- an O vacancy with added 2 Cl near the interface of amorphous HfO2 on amorphous In2O3, 0.6 Å into the amorphous In2O3 from interface 1: HISS (remark: one site in one model; a lower structure may be missing; not checked against measurements) binding energy of 2 Cl relative to free atoms (positive = bound), in charge state +2 before and after 1.59 eV, energy required to remove 2 Cl as free atoms, with E_F at the VBM of amorphous In2O3 1.59 eV, passivation energy gain relative to 2 free Cl atoms (positive = bound), for a midgap Fermi level in a-In2O3 1.59 eV
- an O vacancy with added 2 Cl near the interface of amorphous SiO2 on amorphous InGaZnO4 (model 2), 0.5 Å into the amorphous InGaZnO4 from interface 1: HISS (remark: one site in one model; includes a wider rearrangement of the stack; a lower structure may be missing; not checked against measurements) energy required to remove 2 Cl as free atoms, with E_F at the VBM of amorphous InGaZnO4 -0.10 eV, passivation energy gain relative to 2 free Cl atoms (positive = bound), for a midgap Fermi level in a-InGaZnO4 3.45 eV